Computed values

When WS3 [P6/mmm] is calculated with PET-OMat-S (machine-learned potential) (remark: doubtful: it includes the strain energy of another functional's geometry), the energy per atom referenced to the P4/nmm structure is 24.23 meV/atom.